First-principles data

Formula  Space group  Theory  Bulk modulus B [GPa]
In3Ga2As2Sb3  I-4m2  PBEsol  50